When NbV3Rh4In2 [Amm2] is calculated with DFT-HSE06, the energy of mixing from V2Rh2In and Nb2Rh2In in the I4/mmm structure is 18.43 meV/atom.

We ran OFR2 on Nb3VRh4In2 [Amm2] (remark: doubtful: it includes the strain energy of another functional's geometry) and found that its energy of mixing from V2Rh2In and Nb2Rh2In in the I4/mmm structure is 21.20 meV/atom.

When NbVRh2In [I4mm] is calculated with vdW-DF-cx (remark: doubtful: it includes the strain energy of another functional's geometry), the energy of mixing from V2Rh2In and Nb2Rh2In in the I4/mmm structure is 17.94 meV/atom.